First-principles data

crystal  space group  case  method  calculated band-gap energy [eV]  expt.
Sn2Te3  C2/m, monoclinic  -  HSE06 hybrid DFT  0.00  -
K2NaSbO4  I-4, tetragonal  -  DFT (PBEsol)  2.72  -
SrPdAs  Cmcm, orthorhombic  -  HSE06 hybrid DFT  0.00  -
tantalum trialuminide (TaAl3)  P4/mmm, tetragonal  -  DFT (PBEsol)  0.00  TaAl3 (I4/mmm): band gap 0 eV (metallic, no gap)
magnesium boron nitride (Mg3BN3)  P4/mmm, tetragonal  +2.4% uniaxial deformation along [001]  r2SCAN meta-GGA  0.86  -
BaLaTe2  R-3m, rhombohedral  +2% isotropic strain within the (0001) plane  HSEsol+SOC  0.00  -
HgSb2Se2Cl2  C2/m, monoclinic  +2.4% isotropic strain within the (001) plane  GW (G₀W₀@PBE)  1.54  -
BaFeSO  P21/m, monoclinic  -  HSEsol  2.69  -
YAgO  P4/nmm, tetragonal  -  r2SCAN meta-GGA  0.00  -
BaSrCa2Sb2O  I4mm, tetragonal  biaxially strained by -3.6% in the (001) plane, cell otherwise fixed  PBEsol0  1.57  -
W2GaC  R3m, rhombohedral  biaxially strained by +2.4% in the (0001) plane, cell otherwise fixed  DFT (PBEsol)  0.00  -
Mg2ZnIn  Cmmm, orthorhombic  -  HSE06 hybrid DFT  0.00  -
Ti3Sn  Pm-3m  -0.5% uniaxial strain along [111]  HSE06 hybrid DFT  0.00  -
YPd2Al3  P6/mmm, hexagonal  +1.5% isotropic strain within the (10-10) plane  DFT (PBEsol)  0.00  -
LaCuSb  P63/mmc, hexagonal  -  HSE06 hybrid DFT  0.00  -
V2In  I4/mmm  +1.5% uniaxial strain along [001]  HSE06 hybrid DFT  0.00  -